Simulation summary

With ωB97X-D3(BJ), we obtain for the gas-phase protolysis WH2Cp2 + HBr → WH2CpBr + CpH a W–C interatomic distance for the bond that reacts in the first reactant of 2.22 Å, a W–C Mayer bond order in the first reactant (reacting bond) of 2.46, a Hirshfeld atomic charge on tungsten in reactant 1 of 0.17 e, a reacting H-Br bond distance in reactant 2 of 1.42 Å and a Mayer's bond order for the reacting hydrogen-bromine bond in the second-listed reactant of 0.99.